## gallium(II) iodide (GaI<sub>2</sub>) (C2/m), neutral Ga vacancy defect, 24-atom cell
rVV10 results
average nearest-neighbor outward relaxation at the defect site: -0.260 Å
maximum atomic displacement in the host lattice: 1.344 Å

## FeCo7Ni4 (Cm), Mn substituting for Ni (next to 3 Co, 2 Fe and 7 Ni), 1 in 12
r2SCAN results
near-Fermi-level density of states (DOS, window half-width ≈ 0.4 eV): 0.892 states/eV per atom
spin polarisation of the electronic states near the Fermi level: -66.78 %
net spin magnetization integrated over the cell: 57.63 μ_B
maximum site-projected spin moment: 3.435 μ_B

## Al2S3 (I41md)
vdW-DF2 results
enthalpy of formation: -1.4 eV per atom
lab value: Al2S3 (P61): formation enthalpy = -172.9 kcal/mol (298 K, combustion microbomb calorimetry)

## TaNiSi (P-62m), (10-10)-oriented surface, 21.2 Å film
r2SCAN results
near-Fermi-level density of states (DOS, window half-width ≈ 0.2 eV): 0.685 states/eV per atom

## MnRhP (Pnma), (010)-oriented surface, 3.6 Å film
r2SCAN results
surface energy σ: 1.6 J/m²

## MgSc<sub>2</sub>Au<sub>4</sub>In (R-3m)
PET-OMAD-S (machine-learned potential) results
bulk modulus: 105 GPa

## LiBa3Nb2O9 (P-3m1), neutral Li-on-Ba antisite (site 1 of 2), 45-atom cell, from the pure elements
MACE-MPA-0 (machine-learned potential) results
E<sub>form</sub>: 4.9 eV

## SrAuAg (Pnma), La incorporated on the Sr sublattice, 1 in 8
PBEsol results
substitution energy E<sub>sub</sub>: -0.1 eV

## Mo<sub>3</sub>Co<sub>2</sub>NiSi<sub>3</sub> (P3m1), (11-20)-oriented surface, 3.8 Å film
PET-OMat-S (machine-learned potential) results
surface energy σ: 1.6 J/m²

## CaMgCu (P31m), Au incorporated on the Cu sublattice (next to 3 Ca and 6 Mg), 1 in 18
MACE-MPA-0 (machine-learned potential) results
substitution energy E<sub>sub</sub>: -1.5 eV

## AuAgCuIn<sub>3</sub> (C2/m), neutral Au on the Ag site, 36-atom cell
HSE12s results
near-Fermi-level density of states (DOS, window half-width ≈ 0.4 eV): 0.290 states/eV per atom

## Rb<sub>2</sub>TcCl<sub>2</sub>I<sub>4</sub> (C2/m), (110)-oriented surface, 12.2 Å film
PBEsol results
near-Fermi-level density of states (DOS, window half-width ≈ 0.2 eV): 1.239 states/eV per atom

## Ga<sub>4</sub>Al<sub>4</sub>N<sub>7</sub>As (Cm), neutral N vacancy defect (site 2 of 7), 32-atom cell, from the pure elements
LDA results
remark: doubtful: it includes the strain energy of another functional's geometry
E<sub>form</sub>: 3.6 eV

## Fe<sub>5</sub>Co<sub>2</sub>Pt<sub>2</sub>Ni (P4mm), (110)-oriented surface, 5.7 Å film
PBEsol results
remark: doubtful
near-Fermi-level density of states (DOS, window half-width ≈ 0.2 eV): 0.862 states/eV per atom
spin polarisation of the electronic states near the Fermi level: -57.10 %

## Mg<sub>2</sub>NbIn (P4/mmm), Cd incorporated on the In sublattice, 1 in 8
rev-vdW-DF2 results
remark: doubtful: it includes the strain energy of another functional's geometry
substitution energy E<sub>sub</sub>: 0.3 eV

## CaMgAsO4F (C2/c), P substituting for O (3-fold site), 4.17% P
HSE06 results
computed maximum gap around the Fermi energy: 2.110 eV
computed E<sub>gap</sub> (HOMO-LUMO): 1.947 eV
net spin magnetization integrated over the cell: 1 μ_B
maximum site-projected spin moment: 0.406 μ_B

## La<sub>4</sub>Pt<sub>4</sub>MgIn (P4/m)
r2SCAN results
near-Fermi-level density of states (DOS, window half-width ≈ 0.4 eV): 0.633 states/eV per atom

## La<sub>3</sub>NiSn (P6<sub>3</sub>/mmc)
HSE06 results
computed VBM–CBM gap: 0.0 eV

## Mg4ZrNb3N8 (R-3m), neutral Zr-on-Mg antisite (site 1 of 2), 32-atom cell, from the pure elements
SCAN results
remark: doubtful: it includes the strain energy of another functional's geometry
E<sub>form</sub>: -1.4 eV

## Ni<sub>3</sub>Fe (P6<sub>3</sub>/mmc), (0001)-oriented surface, 6.0 Å film
SCAN+rVV10 results
remark: doubtful
spin polarisation of the electronic states near the Fermi level: -69.13 %

## SnGe<sub>2</sub>C (P-6m2), neutral C self-interstitial, 32-atom cell
r²SCAN+D3(BJ) results
remark: doubtful: the moment doesn't fit the electron count, so bands are partly filled on this k-mesh
net spin magnetization integrated over the cell: 0.912 μ_B
maximum site-projected spin moment: 0.214 μ_B

## Nb<sub>14</sub>MoIn (P4/mmm), Ta incorporated on the Nb sublattice (site 2 of 5), 1 in 28
r²SCAN+rVV10 results
substitution energy E<sub>sub</sub>: 0.0 eV

## MgPd14Sb (P4/mmm), Pt substituting for Pd (site 1 of 5), 1 in 28
r2SCAN results
substitution energy E<sub>sub</sub>: -0.1 eV

## PtMn (P4/mmm), Ta substituting for Mn, 1 in 16
PBEsol results
spin polarisation of the electronic states near the Fermi level: -5.57 %
net spin magnetization integrated over the cell: 4.067 μ_B
maximum site-projected spin moment: 3.585 μ_B

## alpha-technetium trichloride, Fe incorporated on the Tc sublattice, 1 in 6
rVV10 results
net spin magnetization integrated over the cell: 1 μ_B
maximum site-projected spin moment: 0.785 μ_B

## ordered Cd<sub>0.2</sub>Hg<sub>0.4</sub>Zn<sub>0.4</sub>Te (R3m), (010)-oriented surface, 8.9 Å film
r2SCAN results
surface energy σ: 0.2 J/m²

## HfZr3S6Se2 (P1), neutral Se interstitial, 24-atom cell, from the pure elements
HSE06+D3(BJ) results
remark: doubtful: it includes the strain energy of another functional's geometry
E<sub>form</sub>: 1.1 eV

## In<sub>3</sub>Ga<sub>2</sub>AlP<sub>6</sub> (Pm), neutral P vacancy defect (site 1 of 6), 24-atom cell
PBEsol+D3(BJ) results
remark: doubtful: the moment doesn't fit the electron count, so bands are partly filled on this k-mesh
net spin magnetization integrated over the cell: 0.555 μ_B
maximum site-projected spin moment: 0.050 μ_B

## Pb<sub>2</sub>TiNbO<sub>6</sub> (Fm-3m), In incorporated on the Pb sublattice, 1 in 8
HSE06 results
remark: doubtful
near-Fermi-level density of states (DOS, window half-width ≈ 0.4 eV): 0.180 states/eV per atom

## Cu4PdO8 (F-43m)
MACE-MPA-0 (machine-learned potential) results
enthalpy of formation: -0.4 eV per atom

## Mg<sub>2</sub>PtAg<sub>3</sub>O<sub>6</sub>, slab model of the (010) surface, about 14 Å thick ({11-20} on the underlying hexagonal axes), with Ba for the outermost Mg
PBEsol results
near-Fermi-level density of states (DOS, window half-width ≈ 0.2 eV): 0.568 states/eV per atom

## Sc<sub>2</sub>PdAu (P4/mmm)
PBEsol results
mean Fermi velocity ⟨v<sub>F</sub>⟩: 5.167 10⁵ m/s
single-crystal elastic constant C11: 120.8 GPa
single-crystal elastic constant C12: 128.4 GPa
single-crystal elastic constant C13: 111.3 GPa
single-crystal elastic constant C33: 140.3 GPa
single-crystal elastic constant C44: 44.13 GPa